Calculated properties

We ran r2SCAN+rVV10 on rescaled rev-vdW-DF2 geometries on the Si-terminated CoSi$_2$(111) surface with one Si atom at 6.1 Å depth replaced by As (remark: the same calculation in rev-vdW-DF2 missed its lab check on pure metals; the thin clean slab is slightly more stable with its upper planes slid) and found that its substitution energy (As taken from gaseous AsH3 minus 3/2 H2, Si returned to solid Si) is 0.10 eV.
When the gas-phase dissociation SiPh(OMe)2 → SiPh(OMe) + OCH3 is calculated with r2SCAN-D4//ωB97X-D3(BJ) (remark: not checked against measurements), the bond dissociation energy at 0 K is 3.30 eV.
When the gas-phase dissociation IrCp(CO)(OH2) → Ir(CO)(OH2) + Cp is calculated with PBE0-D3(BJ)//ωB97X-D3(BJ) (remark: not checked against measurements), the bond dissociation energy at 0 K is 2.85 eV.
We ran LDA on perovskite BaTiO3 with 4 Sn for Ti in 8 formula units (one quasi-random cell, stress-free, space group Cc, pseudocubic axes a ≤ b ≤ c, single domain at 0 K and fixed strain) (remark: the same calculation in r2SCAN+rVV10 missed its lab check; the cell is polar, so this may be a frozen ferroelectric's response) and found that its lowest principal static permittivity is 29.0, its middle principal static permittivity is 30.0 and its highest principal static permittivity is 33.8.
When the reactant complex of the gas-phase abstraction Cu(dmap)2 + H → Cu(CH3N(CH2)CH2CH(CH3)O)(dmap) + H2 (singlet; dmap: 1-dimethylamino-2-propoxide) is calculated with PBE0-D3(BJ)//ωB97X-D3(BJ) (remark: not checked against measurements), the enthalpy at 298 K relative to the separated reactants is -68.2 kJ/mol.
We ran PBEsol on HSE06 geometries on v$_\text{N}$ in sinoite (Si$_2$N$_2$O) (charge +2, spin 1/2, about C1 symmetry, nucleus: O with 2 Si at 1.59 to 1.67 Å, 3.64 Å from the atom with the most spin) (remark: this charge is never the stable one) and found that its isotropic ¹⁷O hyperfine coupling a is -40.6 MHz, its axial ¹⁷O hyperfine coupling b (A∥ = a + 2b) is -4.85 MHz, its quadrupole coupling eQVzz/h of ¹⁷O is -5.27 MHz and its net spin on the atom (in its Voronoi cell) is 0.038 electrons.
We ran ωB97M-V//PBE0-D3(BJ) on the gas-phase reaction ScPhCl2 → ScCl2 + Ph (remark: not checked against measurements) and found that its bond dissociation enthalpy at 298 K is 328.1 kJ/mol, its Gibbs energy of reaction at 298 K and 1 bar is 282 kJ/mol, its Gibbs energy of reaction at 500 K and 1 bar is 248 kJ/mol and its Gibbs energy of reaction at 700 K and 1 bar is 214 kJ/mol.
When the elementary step CH$_3$N(CH$_3$)CH$_2$C(CH$_3$)(O)O* + * → CH$_3$N(CH$_3$)CHC(CH$_3$)(O)O* + H* on Cu(111) is calculated with RPBE//rev-vdW-DF2 (remark: not checked against measurements), the reaction energy (each species adsorbed separately) is 0.57 eV.